Computed values

At the r²SCAN+rVV10 level, one Al atom adsorbed on the Au(111) slab with an applied equibiaxial tensile strain of 3% (remark: the adatom is metastable, as it's lower once it enters or rearranges the surface) shows a shortest interatomic distance to Au at the equilibrium adsorption site (lowest in energy) of 2.41 angstrom, an adatom height at the lowest-energy site, relative to the outermost atom of the clean surface of 1.29 angstrom, a Bader charge at the most stable site of 1.63 e and a magnitude of the adatom's Hirshfeld magnetic moment (spin only) at the lowest-energy site of 0.00 μB.